Simulation summary

With DFT-r2SCAN, we obtain for tetragonal Hf2TiAg [P4/mmm] a Hf-site V_zz of 3.08 ×10²¹ V/m², an asymmetry parameter of the electric field gradient at Hf of 0.00, a magnitude of C_Q(Hf) of 251 MHz, a highest NQR transition frequency for Hf of 53.8 MHz, a Ti-site V_zz of 0.32 ×10²¹ V/m² and an asymmetry parameter of the electric field gradient at Ti of 0.00. With DFT-r2SCAN, we obtain for rhombohedral Ca4PtAgAu2 [R-3m] a C11 of 84.2 GPa, a C12 of 42.7 GPa, a C13 of 36.1 GPa, a C33 of 94.6 GPa, a C44 of 20.9 GPa and a C14 of -1.9 GPa. Calculations on orthorhombic TlAcMn2O6 [Imm2] with r²SCAN+U yield a Tl-site V_zz of -11.0 ×10²¹ V/m², an asymmetry parameter of the electric field gradient at Tl of 0.23, a Mn-site V_zz of -0.08 ×10²¹ V/m², an asymmetry parameter of the electric field gradient at Mn of 0.78, a magnitude of C_Q(Mn) of 0.602 MHz and a highest NQR transition frequency for Mn of 0.165 MHz. Calculations on tetragonal TiPd12Al3 [P4/mmm] with DFT-r2SCAN yield a plasma frequency of 3.61 eV, a v_F,rms of 3.37 ×10⁵ m/s, a product of electrical resistivity ρ and carrier mean free path λ of 14.9 ×10⁻¹⁶ Ω m², a minimum unscreened plasma frequency of 2.57 eV, a largest intraband plasma frequency of 4.03 eV and a product of bulk resistivity and mean free path (ρ_0λ) along the optimal axis of 12.6 ×10⁻¹⁶ Ω m². With DFT-r2SCAN, we obtain for CaPd12B4 [Im-3] a reflectance (λ = 450 nm) of 40 %, a reflectance (λ = 550 nm) of 55 %, a reflectance (λ = 633 nm) of 60 % and a reflectance (λ = 650 nm) of 59 %. With r²SCAN+rVV10, we obtain for orthorhombic LuCmTe3 [Cmcm] a tellurium 5s occupation number per atom of 1.7, a tellurium 5s band centre (filled states only, valence band top at zero) of -11.10 eV, a tellurium 5p occupation number per atom of 4.5 and a tellurium 5p band centre (filled states only, valence band top at zero) of -2.67 eV. Calculations on tetragonal TlCuBr2F [P4/mmm] with DFT-HSE06 yield a calculated bandgap energy of 0.0 eV. With r²SCAN+rVV10 shifted to the HSE06 gap, we obtain for C20H20N4 [P-1] a long-wavelength refractive index of 1.76, an ion-clamped dielectric constant of 3.09, a n(589 nm) of 1.80, a Δn (long-wavelength limit) of 0.383, a birefringence at 589 nm of 0.433 and a ν_d of 24.